* 1T-TiSe2 [P-3m1], Mn substituting for Ti, 1 in 9: r2SCAN+rVV10 energy of substitution 2.03 eV
* TiHfCN [P4/mmm], (110) surface, 4.4 Å slab: DFT-PBEsol surface formation energy 1.86 J m⁻²
* LaAu2GaSi [P4/nmm]: BLYP near-Fermi-level density of states (DOS, window half-width ≈ 0.2 eV) 0.369 states/eV per atom
* Mg3NiIn3Ge2 [P31m], neutral In vacancy defect, 27 atoms per supercell, pure elements as reference: DFT-PBEsol (remark: doubtful) defect formation enthalpy ΔHf 0.86 eV
* SrPtGa [P-6m2], neutral N interstitial defect, simulation box of 24 atoms: DFT-r2SCAN largest atomic shift in the host crystal 0.324 Å
* CrFe2Pt9 [P4/mmm]: DFT-PBEsol near-Fermi-level density of states (DOS, window half-width ≈ 0.4 eV) 1.128 states/eV per atom, spin polarization near EF -8.95 %, maximum spin magnetic moment on a single atom 3.319 μB
* Li2O [P42/mnm], S substituting for O, 1 in 8: WC (remark: doubtful: it includes the strain energy of another functional's geometry) energy of substitution 2.46 eV
* La2AuCu [Pmn21]: TM (remark: doubtful: it includes the strain energy of another functional's geometry) formation energy from the elements -0.38 eV per atom
* CoPt4Ni3Si4 [Pm], neutral Pt vacancy defect (12-fold site), 24 atoms per supercell, pure elements as reference: DFT-r2SCAN defect formation enthalpy ΔHf 1.28 eV
* Sc6P2As3Sb [C2/m]: DFT-PBEsol incompressibility 91 GPa
* In2B5N7 [Cm], Si dopant on a B site (site 4 of 5), 1 of 15 replaced: DFT-r2SCAN (remark: doubtful: the run may have ended in a false, metastable or unconverged electronic or spin state) calculated widest gap in the density of states around EF 0.608 eV
* Sc3RuGa3Ge2 [P31m], neutral Sc interstitial, 54-atom cell, from the pure elements: SG4 (remark: doubtful: it includes the strain energy of another functional's geometry) defect formation enthalpy ΔHf 2.36 eV
* Mg7CuPb4 [Imm2], intermediate defect pair: DFT-HSE06 (remark: doubtful: it includes the strain energy of another functional's geometry) pair interaction energy (negative = attractive) 0.129 eV
* Nb4VC2N3 [P3m1], neutral Nb vacancy defect (site 4 of 4), 40 atoms per supercell, pure elements as reference: DFT-HSE06 (remark: doubtful: it includes the strain energy of another functional's geometry) defect formation enthalpy ΔHf 4.16 eV
* Sc4TiN5 [I4/mmm], (110) surface, 4.4 Å slab: DFT-HSE06 work function Φ 1.68 eV
* Na4MoN2SO [P1]: DFT-HSE06 density ρ 2.755 g/cm³, mean NN distance 2.111 Å, lattice parameter a 6.159 Å, lattice constant b 6.368 Å, c-axis lattice parameter 9.464 Å, avg. NN distance (O) 1.868 Å
* Ir2CoNiAl4 [P4/mmm], Ag dopant on a Ni site, 1 of 4 replaced: DFT-r2SCAN near-Fermi-level density of states (DOS, window half-width ≈ 0.4 eV) 0.296 states/eV per atom, spin polarization near EF 19.91 %, total spin magnetic moment of the cell 3.316 μB, maximum spin magnetic moment on a single atom 1.104 μB
* TaSi [P213]: WC near-Fermi-level density of states (DOS, window half-width ≈ 0.2 eV) 0.329 states/eV per atom
* SrGeOSe2 [P212121]: optPBE-vdW calculated widest gap in the density of states around EF 2.433 eV, calculated energy gap between occupied and unoccupied states 2.433 eV [experiment: band gap 3.16 eV (orthorhombic)]
* Ir2NiCu2Al3 [Cmm2]: DFT-r2SCAN near-Fermi-level density of states (DOS, window half-width ≈ 0.4 eV) 0.489 states/eV per atom
* SrReF6 [Fm-3m]: DFT-r2SCAN (remark: doubtful) orientationally averaged effective hole mass (harmonic average) 8.013 m_e
* CdCl2-type MgCl2, sheet, 2-layer: DFT (LDA) orientationally averaged effective hole mass (harmonic average) 6.521 m_e
* V8Mo [I4/mmm], (101) surface, 11.3 Å slab: PET-MAD-S 1.6 (machine-learned potential) surface formation energy 2.91 J m⁻²
* TlHgInBr6 [P312]: SOGGA11 (remark: doubtful: it relaxed to a cell whose proportions differ from the given one's by over 8%) formation energy from the elements -0.76 eV per atom